Computed values

| Crystal | Symmetry | System | Method | Result |
|---|---|---|---|---|
| SnZrBa2O6 | P4/mmm | - | rigid-ion Morse (force field) | mean atomic volume 14 Å³ per atom |
| Al2MgS2Se2 | R-3m | -0.8% (0001) biaxial strain | PBE+D3(BJ) | a-axis length 3.755 Å; c-axis length 37.52 Å; theoretical density 3.266 g/cm^3; mean nearest-neighbor separation 2.297 Å; smallest first-neighbour distance of magnesium 2.547 Å; maximum distance from Mg to its first-shell neighbors 2.547 Å |